Simulation summary

RbIn2TiBr6 [P-1] by r²SCAN+U+rVV10 → magnetic moment per atom 0.1 Bohr magnetons per atom
monoclinic Rb3PuF7 [Cm] by r²SCAN+U → magnetic moment per atom 0.4 Bohr magnetons per atom
monoclinic Y2CoSn2 [C2/m] by DFT (r2SCAN) → magnetic moment per atom 0.0 Bohr magnetons per atom
orthorhombic Sc6MnPd5 [Immm] by DFT (r2SCAN) → magnetic moment per atom 0.0 Bohr magnetons per atom
orthorhombic Ti3Sn [Pmmn] by DFT (r2SCAN) → magnetic moment per atom 0.0 Bohr magnetons per atom
HfMn2Pd9 [P4/mmm] by DFT (r2SCAN) → magnetic moment per atom 0.0 Bohr magnetons per atom
ScFe2Al4 [I4/mmm] by DFT (r2SCAN) → magnetic moment per atom 0.1 Bohr magnetons per atom
Y3PtN [Cmcm] by DFT (r2SCAN) → magnetic moment per atom 0.1 Bohr magnetons per atom